Ni₃Ti in No. 194 by PBEsol => density of states within about 0.4 eV of the Fermi level 0.416 states/eV per atom, energy of mixing from Ti and Ni in the P63/mmc structure -519.7 meV/atom
Rh₃MgB in No. 38, neutral Mg-site vacancy, 30-atom cell by r²SCAN => density of states within about 0.4 eV of the Fermi level 0.673 states/eV per atom
Fe₉Mn₇ in No. 221, Mo substitutional on Fe (next to 8 Fe), 1 in 18 by PBEsol => density of states within about 0.4 eV of the Fermi level 1.270 states/eV per atom, spin polarisation near the Fermi level 54.09 %, net spin moment of the cell 49 μB, largest spin moment on one atom 2.234 μB
PtNb₄ in No. 69 by HSE06 => density of states within about 0.4 eV of the Fermi level 0.849 states/eV per atom
PbPt₅P in No. 123 by r²SCAN+SOC => density of states within about 0.4 eV of the Fermi level 0.364 states/eV per atom
Pt₂W₅Ta in No. 115 by r²SCAN => density of states within about 0.4 eV of the Fermi level 0.901 states/eV per atom, energy of mixing from W3Pt and Ta3Pt in the Pm-3n structure -4.302 meV/atom
AlB2 in P6/mmm by SG4 => density of states within about 0.4 eV of the Fermi level 0.126 states/eV per atom
RuSc₆TeSe in No. 174 by r²SCAN => density of states within about 0.4 eV of the Fermi level 0.904 states/eV per atom, energy of mixing from Sc6RuSe2 and Sc6RuTe2 in the P-62m structure 6.418 meV/atom
Co₃FeSc₄ in No. 139, Rh substitutional on Co (site 1 of 2), 1 in 12 by r²SCAN+rVV10 => density of states within about 0.4 eV of the Fermi level 0.523 states/eV per atom
IrO2 in P42/mnm by LDA => density of states within about 0.4 eV of the Fermi level 0.464 states/eV per atom
Ta2Nb4As3P3 in Cm, Ge substituting for P (next to 5 Nb and 1 Ta), 1 in 9 by PBEsol => density of states within about 0.4 eV of the Fermi level 0.298 states/eV per atom
Fe4PdNi5 in Pmmm by PBEsol => density of states within about 0.4 eV of the Fermi level 0.889 states/eV per atom, spin polarisation near the Fermi level -37.84 %, largest spin moment on one atom 2.747 μB
Ni₂Ti₁₃ in No. 2, Mo substitutional on Ti (next to 3 Ni and 11 Ti), 7.69% Mo by PBEsol => density of states within about 0.4 eV of the Fermi level 1.344 states/eV per atom
Al₄Ni₃Rh in No. 123 by N12 => density of states within about 0.4 eV of the Fermi level 0.452 states/eV per atom
MoTa₄SSe₉ in No. 8, Bi substitutional on Se (site 9 of 9), 1 in 27 by r²SCAN+D3(BJ) => density of states within about 0.4 eV of the Fermi level 0.634 states/eV per atom
Sc3RuGa2Al2Zn in Amm2 by r²SCAN => density of states within about 0.4 eV of the Fermi level 0.629 states/eV per atom, shear modulus (Hill average) 55.81 GPa, Young's modulus (Hill average) 141.7 GPa, energy of mixing from Sc3RuGa2Al3 and Sc3RuGa2Zn3 in the P-62m structure 0.496 meV/atom, Poisson's ratio (Hill average) 0.269, longitudinal speed of sound in a polycrystal 5.819 km/s
Al₃RuSc₂ in No. 194, Cd substitutional on Al, 5.56% Cd by r²SCAN (remark: doubtful: the average over energy may be far from the value at the Fermi level itself, and can even change the other way) => density of states within about 0.4 eV of the Fermi level 0.581 states/eV per atom
NbTa₈ in No. 139 by PBEsol => density of states within about 0.4 eV of the Fermi level 1.321 states/eV per atom
Ga₅IrTi in No. 123, Si substitutional on Ga (11-fold site), 10% Si by HSE06 => density of states within about 0.4 eV of the Fermi level 0.322 states/eV per atom
Pt₃Ir₃Mo₂ in No. 6 by revTPSS => density of states within about 0.4 eV of the Fermi level 0.994 states/eV per atom
Al₂InIr₃ in No. 123, neutral Ir-on-Al antisite, 24-atom cell by PBEsol => density of states within about 0.4 eV of the Fermi level 0.380 states/eV per atom
GaHf₄GeC₂ in No. 187, Si substitutional on C, 1 in 8 by r²SCAN+SOC => density of states within about 0.4 eV of the Fermi level 0.326 states/eV per atom
Ti₅Te₄ in No. 87, Na substitutional on Ti (12-fold site), 1 in 15 by SG4 => density of states within about 0.4 eV of the Fermi level 0.809 states/eV per atom
Ru2RhCo2Al5 in Pm by HSE06 => density of states within about 0.4 eV of the Fermi level 0.196 states/eV per atom